Simulation summary

scheelite-type strontium chromate, point defect Mo_Cr, 1/4 substitution by hybrid DFT (HSE06) => cell length a 5.263 Å, c-axis length 12.29 Å, average distance from the dopant site to its 4 nearest neighbors 1.756 Å, change in cell volume per atom 1.809 %
Al3Mn2Si2 (Cm, monoclinic) by DFT (r2SCAN) => cell length a 8.225 Å, b-axis lattice constant 2.987 Å, c-axis length 8.227 Å